Calculated properties

Calculations on S replacing O near the interface of amorphous SiO2 on a single MoS2 layer (7.0 Å from interface 2 in a-SiO2, coordinated by 2 Si) with HSE06+D3(BJ) (remark: one site in one model; shallow levels aren't counted) yield an energetically favoured defect charge q throughout the energy gap of single-layer MoS2 of 0.00 e.

With TASK, we obtain for an interstitial H atom close to the interface of amorphous HfO2 with single-layer MoS2 (0.5 Å from interface 2 in a-HfO2, bonded to 1 O for q = +1 and to 1 Hf for q = -1) (remark: one site in one model; shallow levels aren't counted) an energetically favoured defect charge q throughout the energy gap of single-layer MoS2 of 1 e.

With HSE06+D3(BJ), we obtain for an interstitial H atom close to the interface of amorphous Al2O3 with single-layer MoS2 (5.7 Å from interface 2 in a-Al2O3, bonded to 1 O for q = +1 and to 2 Al for q = -1) (remark: one site in one model; shallow levels aren't counted; its depth differs with its charge) an energetically favoured defect charge q throughout the energy gap of single-layer MoS2 of 1 e.